Simulation summary

compound	system	theory	remark	transition level above valence band of amorphous InGaZnO4 (+1/0) [eV]
N on O's site near the interface of amorphous SiO2 on amorphous InGaZnO4	3.0 Å into the amorphous InGaZnO4 from interface 1	HSE06	one site in one model; a metastable level; the glass itself may hold the carrier; includes a wider rearrangement of the stack; its depth differs with its charge; this method missed its lab check	2.53